Calculated properties

1. ordered ZrTa$_{0.5}$Nb$_{0.5}$O$_4$F in P2, no. 3, +0.75% (001) biaxial strain: r2SCAN lowest zone-center optical phonon frequency (negative if imaginary) 99.89 1/cm
2. Al$_2$CN$_2$O$_2$ in P6$_3$/mmc, no. 194: revTPSS electron effective mass m* 1.57 m0
3. K$_3$Cu$_2$AgC$_6$ in C2/m, no. 12: r2SCAN computed energy band gap 2.0 eV
4. Y$_2$InSn in Amm2, no. 38: PBEsol computed energy band gap 0.0 eV
5. WPd$_3$ in I4/mmm, no. 139, uniaxial ε_[110] = +2%, ε$_⊥$ = 0: r2SCAN mean nearest-neighbor separation 2.721 Å, shortest Pd–neighbor distance in the first coordination shell 2.721 Å, maximum first-shell Pd–neighbour separation r$_{max}$ 2.785 Å
6. SrAl2S2Se2 in Cccm: SG4 computed direct gap E$_g$,dir 3.425 eV
7. AgAl4 in R-3m: PBEsol+SOC density of states within about 0.2 eV of the Fermi energy 0.352 states/eV per atom
8. CsBaF3 in R3c: HSE06 computed energy band gap 7.6 eV
9. D019 Mn$_3$Ge, +2.4% (0001) biaxial strain: HISS volume per atom 18 Å^3/atom
10. Mg$_6$ZnAl in Pm$\bar{3}$, no. 200: HSE06 (remark: without LO-TO splitting) highest Γ-point phonon frequency 383 1/cm
11. RbLiMgCl$_4$ in I4mm, no. 107: PBEsol formation energy -1.8 eV/atom
12. Ba$_2$GaSbO$_6$ in Fm$\bar{3}$m, no. 225: r2SCAN+D3(BJ) (remark: doubtful) ε(0) 18
13. K2LiI2Br in Immm: PBEsol+D3(BJ) electron effective mass m* 0.33 m0
14. ordered Cs$_{1.5}$Rb$_{0.5}$Te in P$\bar{4}$m2, no. 115, +0.75% (001) biaxial strain: r2SCAN a 6.320 Å, unit-cell edge length c 8.807 Å, density ρ 3.490 g cm⁻³, mean nearest-neighbor separation 3.841 Å, shortest Rb–neighbor distance in the first coordination shell 3.820 Å, maximum first-shell Rb–neighbour separation r$_{max}$ 3.820 Å
15. HfIrGa5 in P4/mmm: PET-OMat-S (machine-learned potential) elastic constant C$_{44}$ 50.17 GPa, Poisson's ratio (Hill) 0.326, speed of sound (longitudinal, polycrystalline) 4.199 km/s, aggregate shear-wave velocity V$_S$ 2.133 km/s, elastic-constant Debye temperature T$_D$ 274.9 K
16. MnBi$_2$O$_6$ in P$\bar{3}$1m, no. 162: PBEsol+DMFT (remark: not the ground state) computed energy band gap 0.0 eV
17. TaMoAu$_2$ in Cmmm, no. 65: PBEsol bulk modulus B 230 GPa
18. MgNb2Ni3 in P4/mmm: HSEsol volume per atom 13 Å^3/atom
19. VMoS$_2$Se$_2$ in P$\bar{6}$m2, no. 187: HSE06 total magnetic moment per atom 0.2 Bohr magnetons per atom
20. TiNb$_3$C$_3$ in R3m, no. 160: r2SCAN formation energy -0.7 eV/atom
21. Ga3AlSbAs3 in Pmm2: MACE-MPA-0 (machine-learned potential) (remark: without LO-TO splitting) highest Γ-point phonon frequency 320 1/cm
22. Sb2InGaS6 in R3: WC formation energy -0.4 eV/atom
23. HfPt$_2$S$_3$Se$_3$ in P3m1, no. 156: r2SCAN+rVV10 formation energy -0.8 eV/atom
24. V2AlC MAX phase in P63/mmc, +3% uniaxial strain along [1-100]: PET-MAD-S 1.6 (machine-learned potential) elastic strain energy 8.846 meV per atom, uniaxial normal stress (compression negative) 7.780 GPa
25. AuCuAg in P3m1, no. 156: r2SCAN product of resistivity and electron mean free path along the c direction 9.397 10⁻¹⁶ Ω m²
26. MgAl$_2$Te$_4$ in I$\bar{4}$, no. 82: PBEsol (remark: without LO-TO splitting) highest Γ-point phonon frequency 328 1/cm
27. LiTiCu$_4$ in F$\bar{4}$3m, no. 216: PET-OMAD-S (machine-learned potential) (remark: without LO-TO splitting) highest Γ-point phonon frequency 371 1/cm
28. MgY$_2$S$_3$ in P$\bar{3}$m1, no. 164: r2SCAN a 3.821 Å, unit-cell edge length c 9.551 Å, density ρ 4.102 g cm⁻³, mean nearest-neighbor separation 2.662 Å
29. SrLa$_2$SnO$_6$ in R3, no. 146: r2SCAN density ρ 6.126 g cm⁻³, mean nearest-neighbor separation 2.179 Å, a 6.011 Å, unit-cell edge length c 15.08 Å, mean distance d$_{avg}$ of the 6 nearest atoms from the Sr site 2.467 Å
30. MoSnS$_2$Se$_2$ in P$\bar{6}$m2, no. 187: RPA@r2SCAN formation energy -0.4 eV/atom
31. ordered Cs$_{0.25}$K$_{0.25}$Rb$_{0.5}$LiTe in I4mm, no. 107, -0.75% (001) biaxial strain: PET-OMat-S (machine-learned potential) elastic strain energy 0.379 meV per atom, average in-plane stress (tensile positive) -0.245 GPa
32. LaAgAu$_3$In in R3m, no. 160: PBEsol bulk modulus B 110 GPa